Computed values

[r2SCAN] the Sc adatom on Al/Sc-terminated L12 Al3Sc(111), ideal cut (remark: not checked against measurements): Vineyard prefactor = 40 THz, abs(ν_imag) at the saddle point = 2.2 THz
[r2SCAN] Ni vacancy on Ni-terminated δ-Ni2Si(100), without reconstruction, thermodynamically most stable termination (remark: not checked against measurements): effective attempt frequency ν* (Vineyard) for migration along [010] = 28 THz, imaginary frequency at the top of the migration barrier along [010], given as a positive number = 2.5 THz
[r2SCAN] the Ca vacancy on Ca/Si-terminated CrB-type CaSi(001), ideal cut (remark: not checked against measurements; its lowest form is Si vacancy plus Si on Ca's site; this ideal face wouldn't be stable in equilibrium; uses lower magnetic states in which it wasn't relaxed): effective attempt frequency ν* (Vineyard) for migration along [100] = 0.90 THz, imaginary frequency at the top of the migration barrier along [100], given as a positive number = 1.5 THz
[r2SCAN] single silicon adatom on the silicon/titanium-terminated (001) face of FeB-structured TiSi, without reconstruction, thermodynamically most stable termination (remark: not checked against measurements; this ideal face wouldn't be stable in equilibrium): effective attempt frequency ν* (Vineyard) for migration along [010] = 16 THz, imaginary frequency at the top of the migration barrier along [010], given as a positive number = 3.4 THz
[r2SCAN] cobalt disilicide (CoSi₂) (Fm3̄m), V_Si center (remark: not checked against measurements; the vibrations may not be converged with the k-points): Vineyard attempt frequency = 70 THz
[r2SCAN] atomic Ta adsorbed on the Si/Ta-terminated (101) facet of Ta₂Si (structure type CuAl₂), without reconstruction, thermodynamically most stable termination (remark: not checked against measurements; its lowest form is Ta on Si's site plus Si adatom; a lower path may exist; this ideal face wouldn't be stable in equilibrium): Vineyard pre-exponential factor of the jump rate across [1̄1̄1] = 40 THz, magnitude of the imaginary frequency at the saddle point, across [1̄1̄1] = 1.2 THz
[r2SCAN] Y adatom on Al/Y-terminated D019 Al3Y(10-10), without reconstruction, thermodynamically most stable termination (remark: not checked against measurements; uses lower magnetic states in which it wasn't relaxed): effective attempt frequency ν* (Vineyard) for migration along [001] = 16 THz, imaginary frequency at the top of the migration barrier along [001], given as a positive number = 1.8 THz
[r2SCAN] the Al adatom on Al-terminated I4/mmm Al4Ca(101), ideal cut, lowest-energy termination (remark: not checked against measurements; this ideal face wouldn't be stable in equilibrium): Vineyard pre-exponential factor of the jump rate across [010] = 42 THz, magnitude of the imaginary frequency at the saddle point, across [010] = 2.3 THz
[r2SCAN] Pt vacancy on Al/Pt-terminated fluorite PtAl2(110), unreconstructed surface (remark: not checked against measurements; a lower path may exist; may not be converged with the cell's size; this ideal face wouldn't be stable in equilibrium): effective attempt frequency ν* (Vineyard) for migration along [1̄10] = 11 THz, imaginary frequency at the top of the migration barrier along [1̄10], given as a positive number = 1.1 THz
[r2SCAN] Al vacancy on Al-terminated D023 Al3Zr(112), without reconstruction, thermodynamically most stable termination (remark: not checked against measurements; may include the magnetism of the slab's underside): effective attempt frequency ν* (Vineyard) for migration along [1̄10] = 5.7 THz, imaginary frequency at the top of the migration barrier along [1̄10], given as a positive number = 2.0 THz
[r2SCAN] adsorbed Al atom on the Al termination of D0_22-ordered Al₃Nb(110), without reconstruction, thermodynamically most stable termination (remark: not checked against measurements): Vineyard pre-exponential factor of the jump rate across [1̄10] = 7.5 THz, magnitude of the imaginary frequency at the saddle point, across [1̄10] = 1.6 THz
[r2SCAN] V_Cu on the Al–Cu-terminated C2/m CuAl(201̄) surface, top atoms rearranged to the lowest-energy geometry found in the as-cut cell, unit cell with β = 125° (remark: not checked against measurements; this form of the face wouldn't be stable in equilibrium): effective attempt frequency ν* (Vineyard) for migration along [01̄0] = 19 THz, imaginary frequency at the top of the migration barrier along [01̄0], given as a positive number = 1.5 THz
[r2SCAN] the Au vacancy on Al-terminated P21/m AuAl(001), ideal cut, lowest-energy termination, cell with β = 92° (remark: not checked against measurements; its lowest form is Au vacancy plus Al on Au's site plus Au on Al's site; a lower path may exist; may depend on the cell's size; this ideal face wouldn't be stable in equilibrium): effective attempt frequency ν* (Vineyard) for migration along [010] = 0.79 THz, imaginary frequency at the top of the migration barrier along [010], given as a positive number = 0.9 THz
[r2SCAN] Al adatom on Al-terminated D513 Cu2Al3(0001), unreconstructed surface (remark: not checked against measurements; another, rearranged cut of this plane is lower; this ideal face wouldn't be stable in equilibrium): Vineyard prefactor = 58 THz, abs(ν_imag) at the saddle point = 1.4 THz